* a free-standing (100) film of 6 cation layers cut from non-polar orthorhombic (Pbcn) ZrO2, indexed on a 5.0 × 5.6 × 5.2 Å cell, bare: one-shot HSE06 on r2SCAN+rVV10 orbitals and geometries (remark: not checked against measurements) energy of the parent bulk crystal relative to the bulk monoclinic (P21/c) phase 108.6 meV per cation
* free-standing (001) slab of tetragonal (P42/nmc) Hf0.5Zr0.5O2 with 8 cation layers, indexed on a 3.6 × 3.6 × 5.2 Å cell, Hf and Zr in alternate planes, with 2 × (O replaced by 2 F) on each face per 26 Å² cell: r2SCAN on r2SCAN+rVV10 geometries (remark: not checked against measurements) energy of the parent bulk crystal relative to the bulk monoclinic (P21/c) phase 113.7 meV per cation